Computed values

formula	space group	case	method	remark	result
PrPdCd	P-62m	-	r2SCAN meta-GGA	-	ω_p (E ∥ a) 2.9 eV; c-axis plasma frequency 4.2 eV
Nb2BN	Cmcm	-	r2SCAN meta-GGA	-	superconducting transition temperature for μ* = 0.10 5.2 K; superconducting transition temperature for μ* = 0.16 2.1 K
Cs2Pt3S4	Fmmm	at 600 kelvin	r²SCAN+rVV10	-	single-grain lattice thermal conductivity κ_l (a axis, 100 nm grain) 2.1 W/(m·K); single-grain lattice thermal conductivity κ_l (b axis, 100 nm grain) 1.9 W/(m·K); intragranular κ_lat along the c axis (grain size 100 nm) 0.26 W/(m·K)
β-MoB2	-	-	r2SCAN meta-GGA	without LO-TO splitting	highest phonon wavenumber at q = 0 (without LO–TO splitting) 912 cm⁻¹
KIn3Cr2O8(OH)6	R-3m	holes	r²SCAN with spin–orbit coupling	-	thermoelectric power (TEP) at 300 K with doping of 1e+18 per cubic centimetre 580 μV/K; thermoelectric power (TEP) at 300 K with doping of 1e+19 per cubic centimetre 382 μV/K; thermoelectric power (TEP) at 300 K with doping of 1e+20 per cubic centimetre 188 μV/K; thermoelectric power (TEP) at 300 K with doping of 1e+21 per cubic centimetre 25 μV/K
wurtzite-stannite Cu2HgGeS4	-	-	r2SCAN meta-GGA	-	constant-volume temperature coefficient of the bandgap at 300 K -0.02 meV/K; explicit (electron-phonon) part of the zero-point shift of E_g -40 meV; electron-phonon renormalization of the band gap at 300 K (fixed lattice) -34 meV
Cu2ZnSnTe2Se2	C2	-	r²SCAN with spin–orbit coupling	The undoped crystal's own electrons and holes change the coefficient by 10 μV/K or more up to 10¹⁹ per cm³ at 300 K, up to 10²⁰ at 600 K and up to 10²⁰ at 900 K, and the second set's often at heavier doping and lower temperature too. Those values, of which some even have their sign reversed, hang on the gap, and on giving electrons and holes the same relaxation time. r2SCAN usually makes a gap too narrow. HSE06 gives these bands a gap of 0.50 eV	undoped electrical conductivity over relaxation time along the third principal axis at 300 K 0.48 ×10¹⁸ per Ω m s; undoped electrical conductivity over relaxation time along the third principal axis at 600 K 2.0 ×10¹⁸ per Ω m s; undoped electrical conductivity over relaxation time along the third principal axis at 900 K 4.3 ×10¹⁸ per Ω m s
BaCaSc2F10	I4/mmm	-	r2SCAN meta-GGA	-	centroid of the Ba-projected phonon DOS 88 cm⁻¹; centroid of the Ca-projected phonon DOS 246 cm⁻¹; centroid of the Sc-projected phonon DOS 295 cm⁻¹; centroid of the F-projected phonon DOS 292 cm⁻¹
SrCaAg2As2	P-3m1	at 300 kelvin	r2SCAN meta-GGA	-	median phonon MFP for thermal transport 13 nm; median velocity of the phonons responsible for heat conduction 2.1 km s⁻¹; median lifetime of heat-carrying phonons 5.7 ps
CrTeS4	P2/m	-	r²SCAN+rVV10	without LO-TO splitting	highest phonon wavenumber at q = 0 (without LO–TO splitting) 360 cm⁻¹
RbFe2F6	Pnma	-	r²SCAN+U	-	phonon free energy F_ph(50 K) 45 meV per atom; phonon free energy F_ph(100 K) 42 meV per atom; phonon free energy F_ph(200 K) 26 meV per atom; phonon free energy F_ph(298 K) 1 meV per atom; phonon free energy F_ph(600 K) -115 meV per atom; phonon free energy F_ph(1000 K) -327 meV per atom
InGaAl2O6	C2/c	at 300 kelvin	r2SCAN meta-GGA	-	median phonon MFP for thermal transport 48 nm; median velocity of the phonons responsible for heat conduction 3.6 km s⁻¹; median lifetime of heat-carrying phonons 13 ps
Al4(P2S6)3	C2	p-type carriers	r²SCAN with spin–orbit coupling	-	thermoelectric power (TEP) at 600 K with doping of 1e+18 per cubic centimetre 734 μV/K; thermoelectric power (TEP) at 600 K with doping of 1e+19 per cubic centimetre 536 μV/K; thermoelectric power (TEP) at 600 K with doping of 1e+20 per cubic centimetre 340 μV/K; thermoelectric power (TEP) at 600 K with doping of 1e+21 per cubic centimetre 155 μV/K
melilite-type La2Be2GeO7	-	-	HSE06 hybrid DFT	-	ion-clamped dielectric constant 3.49; refraction index 1.87; birefringence Δn 0.045; R (below E_g) 0.092; optical polarizability 15.9 Å³ per formula unit
SrGeOS	Pbcm	at 300 kelvin	r2SCAN meta-GGA	-	3rd-order/2nd-order force ratio in percent for thermal displacements with classical statistics 18; percentage contribution of four-phonon processes to the scattering of heat-carrying phonons 6; percentage contribution of tunneling to thermal conductivity 3
BaBAsS4	Pnma	-	HSE06 hybrid DFT	-	ion-clamped dielectric constant 4.83; refraction index 2.20; birefringence Δn 0.455; R (below E_g) 0.140; optical polarizability 23.1 Å³ per formula unit